Computed values

an extra Ru atom in amorphous CaMgSi2O6, charge +3, mean over cells' lowest sites; r2SCAN meta-GGA (remark: a learned potential made the glass); Bader charge of Ru 1.55 e; total magnetisation 2 Bohr magnetons
Ru(0001) with 1 ML of H in fcc sites, surface Ru atom (bonded to 2 H and 9 Ru, and to C of the adsorbate; 0.1 Å above the adsorbate-free surface's top heavy atom; one of 3 alike) beside intact adsorbed CF, adsorption density 0.99 nm⁻²; r²SCAN on r²SCAN+rVV10 geometries (remark: at best metastable, as a reacted form is lower; a bond of the surface opens); Ru Bader charge (ground state) 0.23 e; Q_Bader of Ru (final state, incl. core-hole charge) -0.11 e; spread of initial-state Ru 3d5/2 binding-energy shifts over like sites (maximum minus minimum) 0.06 eV
AlRh (Pm-3m, no. 221), ruthenium-for-aluminum substitution (RuAl); r2SCAN meta-GGA; Bader charge on Ru 0.10 e; magnetic moment on the Ru atom 1.95 Bohr magnetons; defect relaxation volume 4.7 Å^3; shortest Ru-Rh interatomic distance 2.63 Å; shortest Ru-Al interatomic distance 2.96 Å
HfC (Fm-3m, no. 225), ruthenium interstitial defect (Ru_{i}); r2SCAN meta-GGA; Bader charge on Ru 0.02 e; magnetic moment on the Ru atom 0 Bohr magnetons; defect relaxation volume 24.5 Å^3; shortest Ru-C interatomic distance 1.79 Å